Mg-Rh-Cu compound MgRhCu₂ in P4/mmm
functional: r2SCAN
mean Bader charge on magnesium atoms: 1.59 e
mean Bader charge on rhodium atoms: -1.02 e
mean Bader charge on copper atoms: -0.29 e

actinium magnesium thallium hydride AcMgTlH in P4/nmm
functional: r2SCAN
density of states at the Fermi level with spin-orbit coupling: 0.39 per eV per atom

RaVF6 in C2/m
functional: r²SCAN+U shifted to the HSE06 gap
refractive index in the long-wavelength limit: 1.60
high-frequency dielectric constant: 2.58
index of refraction at 589 nm: 1.62
long-wavelength Δn: 0.032
Δn(589 nm): 0.034
Abbe number Vd: 48

Ba-Sr-Mg compound Ba₅Sr₂Mg in Pmc2₁
functional: r2SCAN
single-crystal elastic constant C44: 8.4 GPa
single-crystal elastic constant C55: 7.0 GPa
single-crystal elastic constant C66: 8.4 GPa

lanthanum platinum oxide La₂Pt₂O₇ in Fd3̄m
functional: r2SCAN
compression modulus: 192 GPa

Sr-Ta-Ir compound SrTa₂Ir₂ in I4/mmm
functional: r2SCAN
remark: metallic, and in good metals electrons carry most of the heat
K/G: 2.34
longitudinal speed of sound: 4.14 km s⁻¹
transverse speed of sound: 2.16 km s⁻¹
Debye-averaged speed of sound: 2.42 km s⁻¹
Debye temperature: 259 K
minimum lattice thermal conductivity: 0.61 W/m·K

Rb3Nd2SmO6 in C2/m
functional: r²SCAN shifted to the HSE06 gap
remark: 4f levels left out
direct absorption onset at α = 1 μm⁻¹: 4.95 eV
calculated onset–gap separation (E_onset − E_gap): 0.08 eV
direct absorption onset at α = 10 μm⁻¹: 5.33 eV
absorption coefficient at 589 nm from direct transitions: 0.00 per μm
ideal solar cell efficiency for a 0.5 μm thick absorber with direct absorption only: 0.0 %

potassium sodium gallium phosphide K₆Na₃GaP₄ in P6₃/mmc
functional: r²SCAN+rVV10
energy above the hull (EAH): 0.0 meV/atom
cohesive energy of the solid: 2.39 eV/atom
volumetric mass density: 2.25 g/cc

Ba8P4OF2 in I4/mmm
functional: r²SCAN+rVV10 shifted to the HSE06 gap
n⊥c (λ = 589 nm): 2.91
refractive index at 589 nm for light polarized along c: 2.90

yttrium zirconium phosphide Y₂ZrP₃ in I4/mmm
functional: r2SCAN
volume: 21.2 A^3/atom

Ca-Rh-Zn compound Ca₂RhZn₃ in P6₃/mmc
functional: r2SCAN
reflectance dip wavelength: 460 nm
reflectance at the dip: 56 %

Rh-Pd-Sn compound RhPdSn₄ in P4/mmm
functional: r2SCAN
volume-normalised absorption cross-section of a small spherical particle in water over 400–700 nm: 15 μm²/μm³
volume-normalised absorption cross-section of a small spherical particle in water over 700–1350 nm: 6.3 μm²/μm³

Sr2AlSbTe5 in Cmc21
functional: r²SCAN+rVV10
volume: 33.0 A^3/atom

sodium neptunium titanium oxide Na₂NpTiO₆ in P4mm
functional: r2SCAN
electron effective mass in the ab plane: 2.4 m_e
c-axis electron effective mass: 1.9 m_e

NiRuSbO₆ in P3̄1c
functional: r²SCAN+U
Vzz at the Ni nucleus: -0.46 ×10²¹ V/m²
EFG asymmetry parameter η at the Ni site: 0.43
magnitude of the Ni quadrupole coupling constant: 1.81 MHz
position of the highest-frequency peak in the nickel NQR spectrum: 0.931 MHz
Vzz at the Ru nucleus: 1.98 ×10²¹ V/m²
EFG asymmetry parameter η at the Ru site: 0.07

Nb-Ga-Al compound Nb₂Ga₃Al₃ in P4̄m2
functional: r2SCAN
remark: metallic, and in good metals electrons carry most of the heat
K/G: 1.27
longitudinal speed of sound: 6.64 km s⁻¹
transverse speed of sound: 4.12 km s⁻¹
Debye-averaged speed of sound: 4.54 km s⁻¹
Debye temperature: 541 K
minimum lattice thermal conductivity: 1.3 W/m·K

Ca-Ir-Al compound CaIr₂Al₄ in Pnma
functional: r2SCAN
real permittivity ε′ at 633 nm: -9.6
absorptive part ε2 of the complex permittivity for 633 nm light: 16

Lu-Ni-Al compound LuNi₂Al₃ in P6/mmm
functional: r2SCAN
electronic density of states at the Fermi level N(EF): 0.37 per eV per atom

Sc2Cu2Zn15 in R-3m
functional: r2SCAN
imaginary dielectric function ε2 (interband only) at 0.5 eV: 142
imaginary dielectric function ε2 (interband only) at 0.75 eV: 63
imaginary dielectric function ε2 (interband only) at 1 eV: 34
imaginary dielectric function ε2 (interband only) at 1.25 eV: 25
imaginary dielectric function ε2 (interband only) at 1.5 eV: 20
imaginary dielectric function ε2 (interband only) at 2 eV: 18

AgHgGaBr4 in I-4
functional: r²SCAN+rVV10
density-of-states mass of conduction electrons: 5.8 m_e
CB effective density of states at 300 K: 3.5e+20 per cm³
energy distance from the lowest conduction band to the next: 0.98 eV
hole effective mass: 0.63 m_e
hole density-of-states effective mass: 0.69 m_e
hole effective density of states (Nv) at 300 K: 1.4e+19 per cm³

vanadium iron germanide V₂Fe₃Ge in P6₃/mmc
functional: r2SCAN
reflectance dip wavelength: 440 nm
reflectance at the dip: 52 %

C₃H₆O₂ in Pnma
functional: r²SCAN+rVV10
mean Bader charge on carbon atoms: 0.49 e
mean Bader charge on hydrogen atoms: 0.16 e
mean Bader charge on oxygen atoms: -1.21 e

potassium platinum oxide K₂PtO₂ in Cmc2₁
functional: r2SCAN
ΔEf: -1.21 eV/atom

Gd₂Si₂O₇ (gadolinium pyrosilicate) in P2₁/c
functional: r2SCAN
single-crystal elastic constant C44: 44.2 GPa
single-crystal elastic constant C55: 46.3 GPa
single-crystal elastic constant C66: 35.6 GPa
single-crystal elastic constant C15: 9.4 GPa
single-crystal elastic constant C25: 14.1 GPa
single-crystal elastic constant C35: 26.1 GPa